Simulation summary

DFT (PBEsol) gives the silver impurity at a Σ13 (431)/[1̄11] symmetric tilt grain boundary in face-centered cubic copper (1.02 solute atoms per nm²) (remark: the same calculation in r2SCAN missed its lab check) a solute segregation energy from its most stable site in bulk Cu to the most favourable segregation site (negative for exothermic segregation) of -0.61 eV.